When the Ge–vacancy pair (V_Si–Ge_Si) in silicon-I (charge -1, spin 3/2, about C3v symmetry, nucleus: Si with 4 Si at 2.36 to 2.37 Å, 6.54 Å from the atom with the most spin, mean of 3 alike) is calculated with hybrid DFT (HSE06) (remark: the ground state is unsure; the isotropic part lacks core polarization), the ²⁹Si isotropic hyperfine coupling constant is -6.66 MHz and the ²⁹Si dipolar hyperfine coupling T (A∥ = a_iso + 2T) is -1.25 MHz.
We ran HSE06 on r2SCAN geometries on hexagonal SiC (4H, P6₃mc) with 1.3×10²¹ Al atoms/cm³ occupying 2.78% of the C positions (uncharged dopants in a regular array, each on a quasi-cubic site next to 4 silicon atoms, r2SCAN lattice as before doping, 3m symmetry at the dopant, SOC ignored) (remark: not checked against measurements; another form is close in energy, and other methods may prefer it) and found that its majority-spin VB edge shift (doped − undoped), lowest split level is -0.181 eV, its spectral weight w of the lowest-lying sublevel of the majority-spin valence-band edge is 78 %, its dopant-induced shift ΔE of the second-lowest sublevel of the majority-spin valence-band edge is 1.383 eV and its spectral weight of the second-lowest-energy component of the split valence band maximum in the majority-spin channel is 15 %.